First-principles data

compound; space group; theory; remark; result
V9Hg2B16; #164; DFT (r2SCAN); -; "surface energy weighted by Wulff facet area fractions 1.05 J/m^2; surface area fraction of the dominant form on the equilibrium crystal shape 74 %; equilibrium morphology flatness 6.03; elongation of the equilibrium crystal habit 1; equilibrium crystal shape (ECS) sphericity Ψ 0.57; formation energy of a 5 nm nanoparticle -0.555 eV per atom"
PbLu4Se3; #221; r2SCAN+rVV10; -; "surface energy weighted by Wulff facet area fractions 0.75 J/m^2; surface area fraction of the dominant form on the equilibrium crystal shape 86 %; equilibrium morphology flatness 1; elongation of the equilibrium crystal habit 1; equilibrium crystal shape (ECS) sphericity Ψ 0.85; formation energy of a 5 nm nanoparticle -1.356 eV per atom"
HfZr2CTe; #63; DFT (r2SCAN); -; "surface energy weighted by Wulff facet area fractions 1.27 J/m^2; surface area fraction of the dominant form on the equilibrium crystal shape 31 %; equilibrium morphology flatness 1.57; elongation of the equilibrium crystal habit 1.26; equilibrium crystal shape (ECS) sphericity Ψ 0.88; formation energy of a 5 nm nanoparticle -0.669 eV per atom"
Zr4N5; #11; DFT (r2SCAN); -; "surface energy weighted by Wulff facet area fractions 1.20 J/m^2; surface area fraction of the dominant form on the equilibrium crystal shape 41 %; equilibrium morphology flatness 1.45; elongation of the equilibrium crystal habit 1.02; equilibrium crystal shape (ECS) sphericity Ψ 0.82; formation energy of a 5 nm nanoparticle -1.671 eV per atom"
Li3Al2O4; P-3m1; DFT (r2SCAN); -; "surface energy weighted by Wulff facet area fractions 1.10 J/m^2; surface area fraction of the dominant form on the equilibrium crystal shape 62 %; equilibrium morphology flatness 1.35; elongation of the equilibrium crystal habit 1; equilibrium crystal shape (ECS) sphericity Ψ 0.83; formation energy of a 5 nm nanoparticle -2.524 eV per atom"
Ta8W; #139; r2SCAN+rVV10; -; "surface energy weighted by Wulff facet area fractions 3.02 J/m^2; surface area fraction of the dominant form on the equilibrium crystal shape 36 %; equilibrium morphology flatness 1; elongation of the equilibrium crystal habit 1.03; equilibrium crystal shape (ECS) sphericity Ψ 0.96; formation energy of a 5 nm nanoparticle 0.395 eV per atom"
MgIn8; #139; r2SCAN+rVV10; -; "surface energy weighted by Wulff facet area fractions 0.54 J/m^2; surface area fraction of the dominant form on the equilibrium crystal shape 31 %; equilibrium morphology flatness 1; elongation of the equilibrium crystal habit 1.05; equilibrium crystal shape (ECS) sphericity Ψ 0.96; formation energy of a 5 nm nanoparticle 0.080 eV per atom"
CeZr2CN2; #12; DFT (r2SCAN); -; "surface energy weighted by Wulff facet area fractions 1.22 J/m^2; surface area fraction of the dominant form on the equilibrium crystal shape 59 %; equilibrium morphology flatness 1.4; elongation of the equilibrium crystal habit 1.02; equilibrium crystal shape (ECS) sphericity Ψ 0.80; formation energy of a 5 nm nanoparticle -1.387 eV per atom"
SbB3O6; #19; r2SCAN+rVV10; with most of the surface rearranged; "surface energy weighted by Wulff facet area fractions 0.27 J/m^2; surface area fraction of the dominant form on the equilibrium crystal shape 67 %; equilibrium morphology flatness 1.12; elongation of the equilibrium crystal habit 1.28; equilibrium crystal shape (ECS) sphericity Ψ 0.83; formation energy of a 5 nm nanoparticle -2.220 eV per atom"
Y17Zr2N21; P4mm; DFT (r2SCAN); -; "surface energy weighted by Wulff facet area fractions 0.61 J/m^2; surface area fraction of the dominant form on the equilibrium crystal shape 62 %; equilibrium morphology flatness 3.32; elongation of the equilibrium crystal habit 1; equilibrium crystal shape (ECS) sphericity Ψ 0.68; formation energy of a 5 nm nanoparticle -1.734 eV per atom"
K3PO4; #198; DFT (r2SCAN); -; "surface energy weighted by Wulff facet area fractions 0.40 J/m^2; equilibrium morphology flatness 1; elongation of the equilibrium crystal habit 1; formation energy of a 5 nm nanoparticle -2.322 eV per atom"
alpha-Na3PO4; -; DFT (r2SCAN); -; "surface energy weighted by Wulff facet area fractions 0.52 J/m^2; surface area fraction of the dominant form on the equilibrium crystal shape 94 %; equilibrium morphology flatness 1.09; elongation of the equilibrium crystal habit 1; equilibrium crystal shape (ECS) sphericity Ψ 0.87; formation energy of a 5 nm nanoparticle -2.316 eV per atom"
NaZn3InTe5; #198; r2SCAN+rVV10; -; "surface energy weighted by Wulff facet area fractions 0.34 J/m^2; equilibrium morphology flatness 1; elongation of the equilibrium crystal habit 1; equilibrium crystal shape (ECS) sphericity Ψ 0.90; formation energy of a 5 nm nanoparticle -0.495 eV per atom"
Mn5CuSb3; #129; DFT (r2SCAN); -; "surface energy weighted by Wulff facet area fractions 0.62 J/m^2; surface area fraction of the dominant form on the equilibrium crystal shape 52 %; elongation of the equilibrium crystal habit 1"
NaNb4In; #129; r2SCAN+rVV10; -; "surface energy weighted by Wulff facet area fractions 0.71 J/m^2; surface area fraction of the dominant form on the equilibrium crystal shape 71 %; equilibrium morphology flatness 4.67; elongation of the equilibrium crystal habit 1; equilibrium crystal shape (ECS) sphericity Ψ 0.63; formation energy of a 5 nm nanoparticle 0.157 eV per atom"
α-PbO2-type SnO2; #60; DFT (r2SCAN); -; "surface energy weighted by Wulff facet area fractions 1.55 J/m^2; surface area fraction of the dominant form on the equilibrium crystal shape 46 %; equilibrium morphology flatness 1.06; elongation of the equilibrium crystal habit 1.07; equilibrium crystal shape (ECS) sphericity Ψ 0.94; formation energy of a 5 nm nanoparticle -1.705 eV per atom"
chalcopyrite LiInTe2; #122; r2SCAN+rVV10; -; "surface energy weighted by Wulff facet area fractions 0.45 J/m^2; surface area fraction of the dominant form on the equilibrium crystal shape 45 %; equilibrium morphology flatness 1; elongation of the equilibrium crystal habit 1.12; equilibrium crystal shape (ECS) sphericity Ψ 0.93; formation energy of a 5 nm nanoparticle -0.629 eV per atom"
Pt6SnSb; #99; DFT (r2SCAN); -; "surface energy weighted by Wulff facet area fractions 0.85 J/m^2; surface area fraction of the dominant form on the equilibrium crystal shape 56 %; equilibrium morphology flatness 2.74; elongation of the equilibrium crystal habit 1; equilibrium crystal shape (ECS) sphericity Ψ 0.77; formation energy of a 5 nm nanoparticle -0.144 eV per atom"
Ba3Y2O6; #64; DFT (PBEsol); -; "surface energy weighted by Wulff facet area fractions 0.64 J/m^2; surface area fraction of the dominant form on the equilibrium crystal shape 67 %; equilibrium morphology flatness 1.05; elongation of the equilibrium crystal habit 1.01; equilibrium crystal shape (ECS) sphericity Ψ 0.87; formation energy of a 5 nm nanoparticle -2.956 eV per atom"
La4Al3O10; #139; DFT (r2SCAN); -; "surface energy weighted by Wulff facet area fractions 1.22 J/m^2; equilibrium morphology flatness 1.32; elongation of the equilibrium crystal habit 1; equilibrium crystal shape (ECS) sphericity Ψ 0.92; formation energy of a 5 nm nanoparticle -3.406 eV per atom"
Sr3Fe2O5F2; #139; r2SCAN+U; -; "surface energy weighted by Wulff facet area fractions 0.78 J/m^2; surface area fraction of the dominant form on the equilibrium crystal shape 41 %; equilibrium morphology flatness 1.69; elongation of the equilibrium crystal habit 1; formation energy of a 5 nm nanoparticle -2.764 eV per atom"
KSr2Ni2Ir4Si4As2; #139; DFT (r2SCAN); -; "surface energy weighted by Wulff facet area fractions 0.69 J/m^2; surface area fraction of the dominant form on the equilibrium crystal shape 60 %; equilibrium morphology flatness 3.33; elongation of the equilibrium crystal habit 1; equilibrium crystal shape (ECS) sphericity Ψ 0.72; formation energy of a 5 nm nanoparticle -0.552 eV per atom"
Zr2In2C; #164; DFT (r2SCAN); -; "surface energy weighted by Wulff facet area fractions 1.03 J/m^2; surface area fraction of the dominant form on the equilibrium crystal shape 45 %; equilibrium morphology flatness 1.57; elongation of the equilibrium crystal habit 1; equilibrium crystal shape (ECS) sphericity Ψ 0.85; formation energy of a 5 nm nanoparticle -0.462 eV per atom"
Nb3Sn2C2; #166; DFT (PBEsol); -; "surface energy weighted by Wulff facet area fractions 0.74 J/m^2; surface area fraction of the dominant form on the equilibrium crystal shape 60 %; equilibrium morphology flatness 3.33; elongation of the equilibrium crystal habit 1; equilibrium crystal shape (ECS) sphericity Ψ 0.69; formation energy of a 5 nm nanoparticle -0.316 eV per atom"